Computed values

[Cu(C$_{2}$H$_{6}$O$_{7}$P$_{2}$)(H$_{2}$O)$_{2}$]− in water, seesaw, singlet, ligand bound by 2 phosphoryl O, protonated at alcohol O and phosphoryl O ×2; ligand, in any protonation state: 1-hydroxyethane-1,1-diphosphonate | B3LYP-D4/C-PCM with 12 explicit outer waters | d$_{av}$(Cu–O_phosphoryl): 2.173 angstrom | Cu–water bond distance (avg.): 2.212 angstrom | number of solute–H···OH₂ hydrogen bonds to the outer waters: 4 | n$_{HB}$ accepted from outer-shell waters: 8
gas-phase reaction AlH3(NEtMe2) + NH3 → AlH2(NH2)(NEtMe2) + H2 | PBE0-D3(BJ) (remark: not checked against measurements; the barrier from the reactants' complex may be much higher) | apparent enthalpy barrier of the single step at 298 K, relative to infinitely separated reactants: 61.7 kJ/mol | ΔS^‡ of the elementary step at 298 K and 1 bar, vs. separated reactants: -152 J/(mol K)
Pt$_{3}$Sb$_{2}$ (Ibam, orthorhombic), r2SCAN-relaxed structure, c < a < b | HSE06 + Boltzmann transport with a constant mean free path (remark: the same calculation in r2SCAN missed its lab check; the mean Hall coefficient's sign depends on the scattering that is assumed) | low-field ordinary Hall constant at 295 K for a field applied along the a direction (positive if hole-like): -1.82 ×10⁻¹⁰ m³/C | weak-field ordinary Hall coefficient at 295 K with the magnetic field along the b axis: -0.333 ×10⁻¹⁰ m³/C | low-field ordinary Hall coeff. (295 K, B ∥ c, n-type negative): -1.90 ×10⁻¹⁰ m³/C | low-field ordinary Hall constant at 295 K, averaged over field directions (positive if hole-like): -1.35 ×10⁻¹⁰ m³/C
amorphous SiO2 with 4.1 OH per nm², reaction C2F3O2* + H* → CF3COOH at a full inhibitor layer of CF3COOH (bound by CF3COOH + OH* → C2O2F3* + H2O; 3.4 per nm²), 1.45 nm² cell | transition-state theory on rev-vdW-DF2//r²SCAN+rVV10 (remark: r2SCAN+rVV10 missed its lab check on layers' densities and losses; a lower path may exist; one patch of a glass that a learned potential made; the adsorbed product is no minimum; the loss may only thin the layer; the products lie above the transition state; the slab has a lower form) | log10 of the net rate per site in s⁻¹ at 150 °C, for this reaction in the absence of competing ones: 5.5 | log10 of the net rate per site in s⁻¹ at 250 °C, for this reaction in the absence of competing ones: 7.8 | log10 of the net rate per site in s⁻¹ at 350 °C, for this reaction in the absence of competing ones: 8.8 | log10 of the net rate per site in s⁻¹ at 450 °C, for this reaction in the absence of competing ones: 9.4
bilayer of WSSe (S-W-Se from the bottom) on MoSSe (S-Mo-Se from the bottom) in AbA AcA stacking, site letters run upward, cations lowercase and anions uppercase, layers constrained to equal in-plane lattice constants | HSE06-D3(BJ) on r²SCAN+rVV10 geometries (remark: not checked against measurements) | electrostatic potential difference (vacuum above minus vacuum below): 1509.3 mV
bare Mo(110) surface, C atom (in C4H10Al; bonded to 2 H, C and Al) of reacted AlEt3 (split into C4H10Al (on Mo) and C2H5 (on Mo)), coverage 0.89 × 10¹⁴ cm⁻² | RPBE ΔSCF on r²SCAN+rVV10 geometries (remark: not checked against measurements; other products may be lower) | core-level C 1s binding-energy shift (relative to C bonded to 2 H, C and Al in gaseous AlEt3, after adding the adsorbate-free surface's work function): -1.25 eV
(110) surface of tungsten carrying 0.9 O per nm² on the terrace, etch step *W + *O → WO(g) (the W is an adatom, and takes O from the terrace), periodic surface cell, 1.13 nm² in area | rev-vdW-DF2//r²SCAN+rVV10 (remark: not checked against measurements; its electronic state is in doubt) | overall reaction energy to the desorbed products: 6.89 eV | desorption energy of the gaseous reaction product: 6.12 eV | energy cost of releasing the gaseous product from its lowest adsorbed form found: 6.39 eV
the aqueous cleavage of the Si-O bond of Si(CH3)3-OSiH3 (a cluster model of a low-k organosilicate) by OH⁻ with N(CH3)4⁺, 3 further explicit waters, etchant at 1 mol/L, its parts already together, associative path | r²SCAN-D4/SMD//B3LYP-D4 (remark: this method missed its lab check) | ΔG‡(25 °C, largest rise from reactants or any earlier minimum): 71.5 kJ/mol | log10 k (Eyring, per bond, k in s⁻¹, 25 °C, 1 M preassociated etchant): 0.3
C$_{6}$H$_{6}$ adsorbed on the Mo/N-terminated (001) surface of β-Mo$_{2}$N | rev-vdW-DF2 | change in zero-point energy upon adsorption: -0.06 eV | q$_{Bader}$(ads): -0.86 e | Δφ on adsorption at 1.08 nm² per adsorbate: -0.29 eV | ω$_{max}$ of the adsorbate (harmonic): 3071 cm-1
amorphous In-Ga-Zn-O (In:Ga:Zn = 5:1:3), O atom (bonded to 2 In and 1 Ga at 1.88 to 2.21 Å), non-defective cell, melt-quench realization 2 | LAK on r²SCAN geometries (remark: such values missed their lab check; a learned potential made the glass) | ¹⁷O C_Q: 3.86 MHz
aqueous half-reaction [Cu(C4H4NO2)(H2O)4]⁺ + e⁻ ⇌ [Cu(C4H4NO2)(H2O)] + 3 H2O, ligand, in any protonation state: succinimidate | r²SCAN-D4/SMD//B3LYP-D4 with no outer waters and a literature proton hydration energy (remark: the same calculation in ωB97M-V/SMD missed its lab check; the method's mean absolute error on like measurements is 0.26 V) | E° vs SHE: 0.19 V
gaseous Pd(PF3)2, name: bis(trifluorophosphine)palladium | B2GP-PLYP-D3(BJ)//ωB97X-D3(BJ) (remark: not checked against measurements) | first vertical ionization energy: 9.51 eV | adiabatic ionization potential: 8.63 eV | vertical first electron affinity: 0.48 eV | adiabatic electron affinity (EA_a): 0.78 eV | vertical photodetachment energy of the anion: 1.12 eV